formula; space group; theory; result
cubic RhGd; Pm3̄m, #221; r²SCAN; "crystal density 10.55 g/cc; energy above the convex hull of competing phases -44 meV per atom; cohesive energy per atom 5.51 eV per atom; electronic DOS g(E_F) 0.40 per eV per atom"
rhombohedral SbSiTe₃; R3̄, #148; r2SCAN+rVV10; "crystal density 5.46 g/cc; energy above the convex hull of competing phases -25 meV per atom; cohesive energy per atom 3.16 eV per atom"